Computed values

r2SCAN+rVV10 run on Sr4OCl6 (space group P63mc) finished: mean Bader basin volume (Sr) = 18.1 Å³, mean Bader basin volume (O) = 16.2 Å³, mean Bader basin volume (Cl) = 30.9 Å³
DFT-r2SCAN run on orthorhombic YIr2Al10 (space group Cmcm, No. 63) finished: mean Bader basin volume (Y) = 15.6 Å³, mean Bader basin volume (Ir) = 40.0 Å³, mean Bader basin volume (Al) = 11.3 Å³
DFT-r2SCAN run on ScGa5 (space group Cmmm) finished: mean Bader basin volume (Sc) = 11.5 Å³, mean Bader basin volume (Ga) = 18.5 Å³
DFT-r2SCAN run on CaMgTaN3 (space group P21/m) finished: mean Bader basin volume (Ca) = 11.0 Å³, mean Bader basin volume (Mg) = 5.1 Å³, mean Bader basin volume (Ta) = 10.1 Å³, mean Bader basin volume (N) = 15.0 Å³